MgHfGa2(311) surface [P4/mmm] | PBEsol | work function 3.75 eV
KBa3Ti4H4O8 [P4/mmm] | SCAN | volume 12.6 Å³ per atom
ordered Cs2TeSe1.5S0.5(11-2) surface [P1] | r2SCAN+rVV10 | surface energy 0.31 J/m²
LiAlSi3C4 [Pmn2_1] | DD-r2SCANH | excess of the least direct gap over the band gap by DD-r2SCANH 0.37 eV
CaLaCrO4F3 [Cc] | HSE06 | scattering efficiency of the strongest Raman line above 50 cm⁻¹ in HSE06 45.9 10⁻⁹ per cm and steradian | scattering efficiency of all the Raman lines above 50 cm⁻¹, longitudinal ones aside, in HSE06 515.3 10⁻⁹ per cm and steradian | share of the strongest Raman line in the spectrum's area, in HSE06 9 % | highest vibration at Γ, without the longitudinal shift, in HSE06 996 cm⁻¹
Cs2CoTeO6 [P-3m1], temperature: 300 | HSE06 (remark: without scattering by spins) | lattice thermal conductivity in its best direction at 300 K by the Boltzmann equation in HSE06 11.98 W/(m K) | mean lattice thermal conductivity with one isotope of each element at 300 K by the Boltzmann equation in HSE06 4.69 W/(m K) | lattice thermal conductivity along a at 300 K by the Boltzmann equation in HSE06 0.87 W/(m K) | lattice thermal conductivity along b at 300 K by the Boltzmann equation in HSE06 0.87 W/(m K) | lattice thermal conductivity along c at 300 K by the Boltzmann equation in HSE06 11.98 W/(m K)
Na4ZnGa12P10 [I-43m] | HSE06 | calculated band gap 1.04 eV
Cs8Ta6O19 [I4/m] | r²SCAN | magnetic moment 0.00 μB per atom
Hf2(CN2)N2 [P-3m1] | DD-r2SCANH with spin-orbit coupling | excess of the least direct gap over the band gap by DD-r2SCANH 0.33 eV
PtCrNbO6 [P312] | r²SCAN | volume 10.6 Å³ per atom
LiPtGa [P-3m1], spin-orbit: if heavy | the bands' velocities (r2SCAN, with PBEsol's spin-orbit correction) | plasma energy in r2SCAN, with any correction for spin-orbit coupling 6.55 eV
Ru3Ge4As3 [Im-3m] | r²SCAN | shear modulus 107 GPa | Young's modulus 261 GPa